Within v2-sregTM, TaWSe2Te2 (space group P3m1, #156) (biaxially strained by -1% in the (0001) plane) is found to have a mean density of states in a window of roughly ±0.2 eV centred on EF of 0.498 states/eV per atom.

Hf2ZrNi (space group P4/mmm, #123) was studied in rMGGAC (remark: doubtful: the run may have ended in a false, metastable or unconverged electronic or spin state), where its mean density of states in a window of roughly ±0.2 eV centred on EF equals 0.972 states/eV per atom and its ⟨vF⟩ equals 3.053 10⁵ m/s.

C11b Ti2Pd was studied in BEEF-vdW, where its mean density of states in a window of roughly ±0.2 eV centred on EF equals 0.695 states/eV per atom and its ⟨vF⟩ equals 3.838 10⁵ m/s.

ordered In0.5Al0.5 (space group Cmcm, #63) was studied in HSE06 (remark: doubtful), where its mean density of states in a window of roughly ±0.2 eV centred on EF equals 0.378 states/eV per atom.

Within LDA, Ca4GeP (space group P4/mmm) is found to have a mean density of states in a window of roughly ±0.2 eV centred on EF of 0.433 states/eV per atom.

Within r2SCAN+SOC, ZnZr2Sn (space group I4/mmm, #139) is found to have a mean density of states in a window of roughly ±0.2 eV centred on EF of 0.578 states/eV per atom and a ⟨vF⟩ of 4.785 10⁵ m/s.

HfZrB4 (space group P6/mmm) (on the lattice of HfTaB4) was studied in LDA, where its mean density of states in a window of roughly ±0.2 eV centred on EF equals 0.092 states/eV per atom.

Hf3Cu2 (space group I4/mmm, #139) (at p = 4 GPa) was studied in HSE06, where its mean density of states in a window of roughly ±0.2 eV centred on EF equals 0.528 states/eV per atom.